Computed values

compound	space group	case	expt.	functional	remark	result
LiScTaCoCu2Al3	No. 6	-	-	HSE06	-	volume 15.1 A^3/atom
TiMn2Ga	No. 225	at the lattice parameters of TiRu2Ga	-	PBEsol+DMFT	-	largest long-lived d-shell local moment in the paramagnetic state 1.917 μ_B; largest instantaneous d-shell magnetic moment 2.670 μ_B; quasi-particle mass in units of the bare band mass 3.784
WSSe	No. 6	-	-	GFN1-xTB (tight binding)	doubtful: it relaxed to a cell whose proportions differ from the given one's by over 8%	electron band mass 0.74 m_e
Ba4Pt2AuZn	No. 187	(11-20) biaxial strain, ε∥ = +2.4%, ε⊥ = 0	-	r2SCAN	-	average nearest-neighbour interatomic distance 3.033 angstrom; shortest Au–neighbor distance in the first coordination shell 2.725 angstrom; maximum first-shell Au–neighbour separation r_max 2.728 angstrom
Sc3InO	No. 221	+1.5% uniaxial strain parallel to [111]	-	r2SCAN	-	volume 17.7 A^3/atom
TaTi5C4	P3m1	-	-	r2SCAN+D3(BJ)-ATM	-	formation enthalpy -0.81 eV atom⁻¹
Ge2Sb4SeTe7	No. 6	applied [010]–[001] shear of +2.25%	-	B3LYP	doubtful	calculated band gap 0.82 eV
CaMn3SiGe3O12	R-3	-	-	PET-OMat-S (machine-learned potential)	not the ground state; without LO-TO splitting	ω_max(Γ) 709 cm-1
Ta5Al	No. 12	P = 3 GPa	-	PBEsol	-	density of states N(E) averaged over approximately EF ± 0.2 eV 0.797 states/eV per atom
TiSTe	No. 156	(0001) biaxial strain, ε∥ = +3.6%, ε⊥ = 0	-	HSE06+D3(BJ)	-	calculated band gap 0.25 eV
Pt2Ni3Al5	No. 12	ε_biax = +3% in the (001) plane	-	r2SCAN	-	lattice constant a 13.16 angstrom; cell length b 4.247 angstrom; c-axis length 5.077 angstrom; calculated density 8.700 g/cc; average nearest-neighbour interatomic distance 2.493 angstrom; shortest Ni–neighbor distance in the first coordination shell 2.461 angstrom
Co6AlGa	No. 123	ε_biax = -0.75% in the (110) plane	-	PBEsol+DMFT	-	largest long-lived d-shell local moment in the paramagnetic state 0.857 μ_B; largest instantaneous d-shell magnetic moment 1.604 μ_B; quasi-particle mass in units of the bare band mass 2.038
Ti5W4	No. 164	-	-	PBEsol	-	calculated density 11.41 g/cc; average nearest-neighbour interatomic distance 2.603 angstrom; lattice constant a 4.506 angstrom; c-axis length 8.070 angstrom; average distance from the Ti site to its 8 nearest neighbors 2.759 angstrom
LaTiP2	No. 166	-	-	HSE06	-	density of states N(E) averaged over approximately EF ± 0.2 eV 0.394 states/eV per atom; Fermi velocity averaged over the Fermi surface 6.066 10⁵ m/s
Ca2CdPSb	No. 36	+0.5% uniaxial strain parallel to [100]	-	r2SCAN	doubtful	electron band mass 0.21 m_e
Ca7Bi3O2	No. 139	ε_biax = +2.4% in the (001) plane	-	r2SCAN	-	density of states N(E) averaged over approximately EF ± 0.4 eV 0.432 states/eV per atom; mean in-plane normal stress in the tension-positive convention 1.424 GPa
RhFe	No. 141	-	RhFe (CsCl-type, Pm-3m): saturation moment per atom = 1.85 μB (polycrystal, 52.0 at.% Rh; high-temperature ferromagnetic phase, extrapolated to 0 K, magnetization)	optPBE-vdW	-	net spin moment 1.40 μB per atom
Ba2GaNbO6	No. 123	-	-	PBEsol	without LO-TO splitting	ω_max(Γ) 689 cm-1
CdSb2	No. 205	-	-	PET-MAD-S 1.6 (machine-learned potential)	-	formation enthalpy 0.15 eV atom⁻¹
LiAlTiSe4	No. 82	-	-	CAM-B3LYP	-	calculated band gap 5.32 eV
FeMnPtAu5	No. 25	-	-	HISS	-	net spin moment 1.05 μB per atom
AgAu2Sn	Cmc21	-	-	HISS+SOC	-	volume 19.5 A^3/atom
RbKS	No. 62	-	-	SCAN	-	harmonic mean of the directional hole effective masses 1.807 m_e
VFe2Pd6	No. 69	-	-	PET-OMat-S (machine-learned potential)	-	volume 14.4 A^3/atom